InGaZnO₄ in the amorphous phase, O atom (bonded to 2 In and 2 Zn; to 1 In and 2 Zn without the defect; 2.72 Å from the defect) at interstitial H (charge -1; as a hydroxyl; nearest metals Zn at 2.1 Å, Ga at 2.4 Å, In at 2.5 Å, Zn at 2.6 Å and Zn at 2.7 Å)
functional: HSE06 on r2SCAN geometries
remark: such values missed their lab check; a learned potential made the glass; metals trap two of the electrons, and in HSE06 such forms are almost never as stable as charge +1; includes a lasting rearrangement of the glass
¹⁷O QCC (C_Q): 2.84 MHz